Q: What does MGGAC give for the TiAuAl(110) surface (I4mm) (10.4 Å film)?
A: The density of states within about 0.2 eV of the Fermi level is 0.712 states/eV per atom.

Q: What does LDA give for the (0001) surface of Pd3Cu (P63/mmc) (8.9 Å film)?
A: The density of states within about 0.2 eV of the Fermi level is 1.207 states/eV per atom.